α-Cu3V2O8 (space group P-1) by r2SCAN+rVV10 -> shear modulus G 37 GPa, E 97 GPa
ThPS (space group P4/nmm) by the RPA on the volume (on r2SCAN's orbitals) -> RPA atomic volume 21.29 Å^3/atom
GaCo2La (space group Pmma, No. 51) by PBEsol -> enthalpy of formation -0.32 eV atom⁻¹
Co7Hf2 (131) surface (space group Fmmm, No. 69) by r2SCAN -> vacuum work function 4.23 eV